Calculated properties

| compound | method | separation work [J/m2] | smallest cross-interface atomic separation [angstrom] | interfacial dipole [eV] |
|---|---|---|---|---|
| F-43m GaAs(110) on I41/amd HfSiO4(101) | r²SCAN+rVV10 | 0.532 | 1.98 | 0.437 |